gas-phase electron-impact dissociative ionization SiClI3 + e⁻ → I⁺ + SiClI2 + 2e⁻ / PBE0-D3(BJ)//ωB97X-D3(BJ) (remark: not checked against measurements) / thermochemical threshold Eth(0 K): 13.22 eV
TiN (100), bare, reaction Ru(dmbd)(CO)3 → Ru(dmbd)(CO)2* + CO* (Ru(dmbd)(CO)3 = tricarbonyl(2,3-dimethylbutadiene)ruthenium) at a full inhibitor layer of acetic acid (bound by AcOH → C2H3O2* + ½ H2; 5.6 per nm²), less one molecule per cell,, surface cell area 1.78 nm², p = 10 Pa / transition-state theory on optB88-vdW//r2SCAN+rVV10 (remark: not checked against measurements; its electronic state is in doubt; no saddle was found; the products lie above the transition state; with estimated vibrations) / log10 of the one-way (forward) rate per site in s⁻¹ at 250 °C, with no reverse reaction: -2.1
the gas-phase dissociative ionization e⁻ + AsCl2Br → AsCl2 + Br⁺ + 2 e⁻ / ωB97M-V//ωB97X-D3(BJ) (remark: not checked against measurements) / thermochemical threshold Eth(0 K): 14.19 eV
amorphous TiO2 with 4.1 OH/nm², MoCl5 adsorbed on a full inhibitor layer of butylphosphonic acid (bound by BuPO3H2 + OH* → PC4H10O3* + H2O; 3.4 per nm²), simulation cell cross-section 1.46 nm² / HSE06-D3(BJ)//r2SCAN+rVV10 (remark: not checked against measurements; one patch of a glass that a learned potential made) / E_ads of the molecule (negative = bound): -0.91 eV
a-In-Zn-O (cation ratio In:Zn = 1:5), O atom (neighbours Zn at 1.87 Å (which has 3 O), Zn at 1.93 Å (3 O), Zn at 2.00 Å (4 O); 3.11 Å from the defect) at an O vacancy (charge +1; the missing O was bonded to 4 Zn; nearest metals Zn at 1.9 Å, Zn at 1.9 Å, Zn at 2.0 Å, Zn at 2.1 Å and Zn at 3.5 Å) / LAK on r2SCAN geometries (remark: not checked against measurements; a learned potential made the glass; it may ionize in a larger cell; this form is never the stable one in HSE06) / isotropic ¹⁷O hyperfine constant a_iso: -60.0 MHz / ¹⁷O hyperfine tensor eigenvalue closest to zero: -49.8 MHz / intermediate-magnitude principal value of the ¹⁷O hyperfine tensor: -50.1 MHz / largest-magnitude principal component of the oxygen-17 hyperfine interaction: -80.1 MHz
gas-phase dissociative electron attachment e⁻ + Ti(NMe2)(OH)3 → Ti(OH)3 + NMe2⁻ / B2GP-PLYP-D3(BJ)//ωB97X-D3(BJ) (remark: not checked against measurements) / thermochemical threshold Eth(0 K): 2.68 eV
Al–CH3CH(CH2)CH3 bond scission in Al(CH3CH(CH2)CH3)(Me-amd)* yielding Al(Me-amd)* + CH3CH(CH2)CH3* on Al3Sc(111) with Al/Sc termination, Me-amd: N,N'-dimethylacetamidinate / rev-vdW-DF2 (remark: this method puts whole depositions too far uphill) / reaction energy for separately adsorbed reactants and products: 0.46 eV
nitrogen-on-oxygen substitutional defect in InGaZnO4 (amorphous, low density, 5.24 g/cm³), threefold O site in the pristine host, with Ga at 1.82 Å, Zn at 1.90 Å and In at 2.11 Å / DFT-HSE06 (remark: a learned potential made the glass; not checked against measurements, and a related check on crystals missed; one site in one model; includes a lasting rearrangement of the glass) / reaction energy Er for occupying the vacant O site from ½N2 (charge state going from 0 to -1, electron chemical potential at the CBM, negative if downhill): 0.26 eV / reaction energy Er for occupying the vacant O site from ½N2 (charge state going from +2 to -1, electron chemical potential at the CBM, negative if downhill): -0.70 eV
amorphous SiO2 with 4.1 OH/nm², reaction [C2H3O2]* + Hf(NEtMe)4 → NEtMe* + [C2H3O2]Hf(NEtMe)3 (Hf(NEtMe)4 = tetrakis(ethylmethylamido)hafnium) at a full inhibitor layer of acetic acid (bound by AcOH + OH* → C2H3O2* + H2O; 3.4 per nm²), simulation cell cross-section 1.45 nm² / r2SCAN+rVV10 (remark: an unconfirmed saddle; one patch of a glass that a learned potential made; the slab has a lower form) / interatomic distance between the reacting hafnium and oxygen atoms at the transition state: 3.21 angstrom / interatomic distance between the reacting nitrogen and silicon atoms at the transition state: 1.81 angstrom / interatomic distance between the reacting hafnium and nitrogen atoms at the transition state: 2.67 angstrom / interatomic distance between the reacting oxygen and silicon atoms at the transition state: 2.19 angstrom
wurtzite BeO [P63mc], interstitial Mo / DFT-HSE06 (remark: a lower state may be missing; less sure for a partly filled d or f shell; the host's gap may be too narrow; this method missed its lab check) / transition level ε(2-/0) measured from the VBM: 8.13 eV / transition level ε(2-/0) measured down from the CBM: 1.43 eV / transition level ε(4-/2-) measured from the VBM: 8.16 eV / transition level ε(4-/2-) measured down from the CBM: 1.40 eV
a free-standing (011) film of 8 cation layers cut from polar orthorhombic (Pca21) Hf0.5Zr0.5O2, polar axis c, Hf and Zr in alternate planes, with 1 HCl taken up on each face per 37 Å² cell / one-shot HSE06 on r2SCAN+rVV10 orbitals and geometries (remark: not checked against measurements; it may have no barrier to the lower form; sensitive to the arrangement of H; only metastable; the k-mesh can miss a band edge) / electron affinity (EA) based on the bulk conduction band edge, on the face with positive polarisation charge: 1.62 eV / E_vac − E_CBM(bulk) at the negative polar face: 4.23 eV
the reaction Ta(CH3O)2(NH3)* → Ta(CH3O)(NH3)* + CH3O* on N-terminated ε-TaN(10-11) / harmonic transition-state theory on optB88-vdW//rev-vdW-DF2 (remark: the same calculation in rev-vdW-DF2 missed its lab check on barriers) / log10 k_fwd (s⁻¹) at 200 °C: 5.6 / log10 k_fwd (s⁻¹) at 300 °C: 7.0 / log10 k_fwd (s⁻¹) at 400 °C: 8.0 / log10 of the backward rate constant in site⁻¹ s⁻¹ at 300 °C and unit coverages: 4.6
a-In-Zn-O (cation ratio In:Zn = 1:3), Zn atom (bonded to 4 O; 2.74 Å from the defect) at an O vacancy holding one H (charge +1; as H on metal; the missing O was bonded to 2 In and 2 Zn; nearest metals In at 2.1 Å, Zn at 2.2 Å, In at 2.5 Å, Zn at 2.7 Å and Zn at 2.7 Å) / DFT-r2SCAN (remark: such values missed their lab check; a learned potential made the glass) / ⁶⁷Zn quadrupole coupling constant (C_Q): 34.4 MHz / asymmetry ηQ of the quadrupole coupling tensor: 0.32
gas-phase reaction IrF3 + H2 → IrHF2 + HF / transition-state theory on CCSD(T)//PBE0-D3(BJ) (remark: not checked against measurements; the program warned about an electronic state; a large T1 diagnostic; oxidative addition wasn't searched) / log10 of the pseudo-first-order rate constant in s⁻¹ at 100 Pa of co-reactant and 200 °C: 2.0 / log10 of the pseudo-first-order rate constant in s⁻¹ at 100 Pa of co-reactant and 300 °C: 2.4 / log10 of the pseudo-first-order rate constant in s⁻¹ at 100 Pa of co-reactant and 400 °C: 2.6
the gas-phase dissociative electron attachment e⁻ + NiFCl → NiF + Cl⁻ / B2GP-PLYP-D3(BJ)//ωB97X-D3(BJ) (remark: not checked against measurements) / thermochemical threshold Eth(0 K): 0.21 eV
O-covered Mo(110) (0.50 ML, threefold sites, 2×1), Cl atom (bonded to Ti, and to 3 Mo of the surface) of intact adsorbed TiCl4, coverage 0.89 × 10¹⁴ cm⁻² / r2SCAN ΔSCF on r2SCAN+rVV10 geometries (remark: not checked against measurements; partly dissociated, with a bond stretched by over 18%; at best metastable, as a reacted form is lower) / BE(Cl 2p3/2) + Φ(adsorbate-free surface) − BE(Cl 2p3/2, Cl bonded to Ti in TiCl4 gas): -1.86 eV / Cl 2p3/2 binding-energy shift excluding final-state relaxation, relative to Cl bound to Ti in gaseous TiCl4 and aligned to the vacuum level by adding the adsorbate-free work function: 0.71 eV / core-hole screening part of the Cl 2p3/2 CLS relative to Cl bonded to Ti in an isolated TiCl4 molecule, with the pre-adsorption surface work function added to the binding energy: -2.57 eV
12.5% Ce-substituted polar orthorhombic HfO2 (space group Pca21), clustered dopant configuration, fully relaxed Hf28Ce4O64 supercell / DFT-HSE06 / tr(ε^S)/3 (static, relative): 23.4 / static dielectric constant for E ∥ a (long axis), clamped cell: 20.3 / constant-strain static dielectric constant, b-axis component: 24.9 / εcc(0) at fixed strain, c being the polar axis: 25.1
gaseous S(O)H, name: hydridooxosulfur / ωB97X-D3(BJ) / zero-point vibrational energy (ZPVE): 0.291 eV
Lu3Ru [Pnma, No. 62], r2SCAN-relaxed structure, c < a < b / LAK / vF (Fermi-surface average): 2.83 ×10⁵ m/s
gaseous NbO(OH)3, name: trihydroxooxoniobium / ωB97M-V//ωB97X-D3(BJ) / Nb 4d character of the excess-electron orbital in the relaxed anion: 68 % / O 2p character of the excess-electron orbital in the relaxed anion: 11 % / Nb 5s character of the excess-electron orbital in the relaxed anion: 11 % / excess-electron MO fraction outside the free atoms' occupied AO shells (optimized anion): 6 % / r_rms of the extra electron's orbital in the relaxed anion: 1.6 angstrom
6-atom Ti cluster on the Al(111) surface, lowest-lying isomer found, unreacted with the support / RPBE (remark: the same calculation in r2SCAN+rVV10 missed its lab check; a larger cell may hold a lower, longer shape; rests on an intact structure that is metastable against reacting with the surface) / energy gain per atom on clustering of isolated adatoms (positive if clustering is favourable): 1.03 eV / E_detach (one atom to an isolated adatom): 1.23 eV / excess energy per atom relative to the bulk metal: 0.82 eV / E_bind per atom, free-atom reference (positive = stable): 3.99 eV / fragmentation energy, N → 3 + 3 atoms, both fragments adsorbed: 0.76 eV
Ca2Pd3Ge [R-3m], averaged over orientations, single crystal with fully diffuse surfaces / r2SCAN+SOC + a Boltzmann size-effect model (remark: not checked against measurements; its bulk resistivity comes from a calculation that missed its lab check) / thin-film resistivity at 295 K and 5 nm thickness: 37.0 μΩ cm / thin-film resistivity at 295 K and 10 nm thickness: 26.5 μΩ cm / thin-film resistivity at 295 K and 20 nm thickness: 20.7 μΩ cm / thin-film resistivity at 295 K and 50 nm thickness: 17.1 μΩ cm
crystalline germanium (Fd-3m) doped to 1.4×10²¹ cm⁻³ with substitutional gallium (3.12 atomic percent), neutral dopants in a periodic supercell, undoped r2SCAN lattice parameters, without SOC, CBM taken at L / TASK on r2SCAN geometries (remark: not checked against measurements) / dopant-induced VB edge shift (host-core reference): 0.166 eV / fraction of spectral weight preserved at the valence band edge: 97 % / gallium character of the valence band edge: 4.1 % / CBM energy of the doped crystal relative to the pristine CBM, after alignment at the host cores: 0.132 eV / fraction of spectral weight preserved at the conduction band edge: 97 % / Ga-projected weight of the conduction-band edge: 2.2 %
conversion of adsorbed MoO2(NH2)Br to adsorbed MoO2(HBr)(NH) on Mo/N-terminated β-Mo2N(001) / rev-vdW-DF2 (remark: this method missed its lab check; the program warned about an electronic state; only an estimate, as no saddle converged; the top lies below the separated reactants or products) / barrier height from the adsorbed reactant to the transition state: 2.71 eV
vacancy of B beside a vacancy of N in free-standing monolayer h-BN / DFT-HSE06 (remark: such values missed their lab check) / transition level ε(0/+) measured from the VBM: -0.24 eV / Fermi-level position of the +1/0 charge-state transition, with the vacuum level as zero: -6.81 eV / transition level ε(-/0) measured from the VBM: 3.05 eV / Fermi-level position of the 0/-1 charge-state transition, with the vacuum level as zero: -3.52 eV
amorphous In-Ga-Zn oxide (In:Ga:Zn = 2:2:1), O atom (bonded to 2 In, 1 Ga and 1 Zn; 2.99 Å from the defect) at interstitial H (charge +1; as a hydroxyl; nearest metals Ga at 2.3 Å, Ga at 2.3 Å, Zn at 2.4 Å, Zn at 2.5 Å and In at 2.6 Å) / HSE06 on r2SCAN geometries (remark: such values missed their lab check; a learned potential made the glass; includes a lasting rearrangement of the glass) / C_Q(¹⁷O): -2.13 MHz
the reaction BCl3* → BCl2* + Cl* on Co(0001) / r2SCAN+rVV10//rev-vdW-DF2 (remark: the same calculation in rev-vdW-DF2 missed its lab check) / barrier height from the adsorbed reactant to the transition state: 0.03 eV / TS energy vs. gas-phase reactant: -1.47 eV
Ta segregant at the N-terminated Cu(111)/WC-type TaN(0001) coincidence interface, interfacial solute density of one atom per 0.66 nm², 4:3 surface cells in coincidence at 30°, TaN side strained by -0.6% and -0.6% / DFT-r2SCAN (remark: not checked against measurements; an idealized interface, with no sites tried inside the TaN; the two sides sheared, so it depends on the coverage) / minimum segregation energy over all sites, relative to a substitutional site in bulk Cu (negative if bound): -3.03 eV
(110) surface of tungsten carrying 3.5 Cl per nm² on the terrace, etch step *WCl + *Cl → WCl2(g) (the W is an adatom, and takes Cl from the terrace), 1.13 nm^2 surface supercell / RPBE//r2SCAN+rVV10 (remark: not checked against measurements; the open-shell product is less sure) / effective barrier including desorption, defined as the largest rise from any state to a later state: 5.53 eV
second activated complex formed when an aqueous HF2⁻ ion cleaves the indium–arsenic bond of the InAs model compound In(OH)2(H2O)-AsH2, 3 further explicit waters, etchant at 1 mol/L, a path on which the metal first binds the new group; at this point: H transfer / ωB97M-V/SMD//B3LYP-D4 / Wiberg bond index (WBI) for the In-As bond to the departing group: 0.72 / q_IAO(central In): 1.41 e / charge of the departing As atom in the intrinsic atomic orbital basis: 0.10 e
the aqueous oxidation of the Ge-H bond of GeF3-H by H2O2, 3 further explicit waters, etchant at 1 mol/L, multistep oxidation / LC-ωPBE-D3(BJ)/SMD//B3LYP-D4 (remark: this method missed its lab check) / Gibbs free energy of the reactant complex relative to the separated reactants at 25 °C: 38.5 kJ mol⁻¹ / Gibbs energy of the first transition state relative to the separated reactants (2 Ge-O bonds form, 25 °C): 54.4 kJ/mol / free energy of intermediate 1 (adduct) at 25 °C with respect to the separated reactants: 15.6 kJ mol⁻¹ / Gibbs free energy of the second intermediate (adduct) relative to the separated reactants at 25 °C: 41.8 kJ mol⁻¹ / Gibbs energy of the third transition state relative to the separated reactants (H-O forms, Ge-H breaks and O-O breaks, 25 °C): 135.6 kJ/mol / G(product complex) − G(separated reactants) at 25 °C: -376.9 kJ mol⁻¹
gas-phase unimolecular decomposition of the MoBr2(CO)2 cation to MoBr(CO)2 + Br⁺ / ωB97M-V//ωB97X-D3(BJ) (remark: not checked against measurements; a ground state's spin is unsure) / dissociation energy at 0 K: 6.79 eV